First-principles data

According to r²SCAN+rVV10, Co adatom on a free-standing 1T-ZrS<sub>2</sub> monolayer containing a single top-layer S vacancy (remark: not checked against measurements; assumes that the spin changes freely) has an out-of-plane diffusion barrier across the sheet from the top side, from the landing site of 1.35 eV and an activation energy for passing through the sheet from below, starting from the landing site of 2.20 eV.
At the r²SCAN-D4/SMD//B3LYP-D4 with no outer waters level, [MnCl<sub>2</sub>(H<sub>2</sub>O)<sub>4</sub>](aq) + Cl⁻(aq) ⇌ [MnCl<sub>3</sub>(H<sub>2</sub>O)<sub>2</sub>]⁻(aq) + 2 H<sub>2</sub>O (remark: the same calculation in ωB97M-V/SMD missed its lab check; the method's mean absolute error on like measurements is 8.8 log units) shows a log10 of the association constant at 25 °C of 7.2.
At the r²SCAN + T-matrix and Boltzmann transport level, a F-on-C substitution (F<sub>C</sub>) in 4H-SiC (4H, hexagonal carbon site, +3 charge state, electron-phonon scattering neglected, isotropic average) (remark: this method missed its lab check on dopants that give free carriers; the defect's scattering is probably a little low; rough, as a distortion around the defect is nearly unstable) shows a defect concentration giving Δκ<sub>L</sub>/κ<sub>L</sub>,0 = −10% at 300 K of 2.3e+18 cm⁻³ and a defect concentration giving Δκ<sub>L</sub>/κ<sub>L</sub>,0 = −50% at 300 K of 6.1e+19 cm⁻³.
At the r²SCAN + T-matrix and Boltzmann transport level, an As-on-B substitution (As<sub>B</sub>) in zinc-blende BN (q = +2, without phonon-carrier scattering) (remark: this method missed its lab check on dopants that give free carriers; the defect's scattering is probably a little low) shows a 300 K lattice thermal conductivity at a defect density of 1E17 cm-3 of 810 W/mK, a lattice thermal conductivity κ<sub>L</sub> (300 K, 1e18 defects/cm³) of 780 W/mK, a phononic thermal conductivity at 300 K with 1 × 10¹⁹ defects per cubic centimetre of 638 W/mK, a κ<sub>ph</sub> (T = 300 K, N<sub>def</sub> = 1 × 10²⁰ cm⁻³) of 339 W/mK and a 300 K lattice thermal conductivity at a defect density of 1E21 cm-3 of 107 W/mK.